Calculated properties

Crystal  Space group  Functional  Formation energy per atom [eV per atom]
Pb3PtSe3Te  P4/mmm  PBEsol  -0.19